With r2SCAN on HSE06 geometries, we obtain for As_Si–F_i in diamond cubic Si (space group No. 227) (charge +1, spin 1/2, about Cs symmetry, nucleus: Si with 4 Si at 2.34 to 2.35 Å, 5.59 Å from the atom with the most spin) (remark: this charge is never the stable one; probably depends on the cell's size; the isotropic part lacks core polarization) an isotropic hyperfine constant a(²⁹Si) of -19.4 MHz and an anisotropic ²⁹Si hyperfine constant b (A∥ = a + 2b) of -1.20 MHz.
With HSE06, we obtain for Al_Si–H_i in quartz (SiO2) (space group No. 154) (charge +1, spin 1/2, about C1 symmetry, nucleus: Si with 4 O at 1.59 to 1.67 Å, 1.67 Å from the atom with the most spin) (remark: HSE06, which gave the structure, may spread the hole too far; the isotropic part lacks core polarization) an isotropic hyperfine constant a(²⁹Si) of 24.4 MHz and an anisotropic ²⁹Si hyperfine constant b (A∥ = a + 2b) of -0.52 MHz.
Calculations on Vac_N–H_i in β-Si3N4 (space group No. 176) (charge -1, spin 1/2, on the N site with 3 Si at a mean 1.74 Å, about C1 symmetry, nucleus: Si with 4 N at 1.71 to 1.74 Å, 5.48 Å from the atom with the most spin) with PBEsol on HSE06 geometries (remark: this charge is never the stable one; the isotropic part lacks core polarization) yield an isotropic hyperfine constant a(²⁹Si) of -41.3 MHz and an anisotropic ²⁹Si hyperfine constant b (A∥ = a + 2b) of -2.09 MHz.
With HSE06, we obtain for B on C's site next to interstitial F in 4H-SiC (space group P63mc) (4H polytype, charge +1, spin 1/2, on the quasi-cubic site of C, about Cs symmetry, nucleus: Si with 3 C at 1.87 to 1.90 Å and 1 B at 1.92 Å, 1.92 Å from the atom with the most spin, mean of 2 alike) (remark: the isotropic part lacks core polarization) an isotropic hyperfine constant a(²⁹Si) of 12.4 MHz and an anisotropic ²⁹Si hyperfine constant b (A∥ = a + 2b) of -3.12 MHz.
Calculations on Cu on Si's site in zinc-blende SiGe (space group F-43m) (an ordered alloy, charge 0, spin 1/2, about Cs symmetry, nucleus: Si with 4 Ge at 2.40 Å, 6.07 Å from the atom with the most spin) with r2SCAN on HSE06 geometries (remark: not the lowest state that a search found; not HSE06's ground state; probably depends on the cell's size; a mean over unlike nuclei or directions; sensitive to the k-mesh; the isotropic part lacks core polarization) yield an isotropic hyperfine constant a(²⁹Si) of -7.83 MHz and an anisotropic ²⁹Si hyperfine constant b (A∥ = a + 2b) of -2.05 MHz.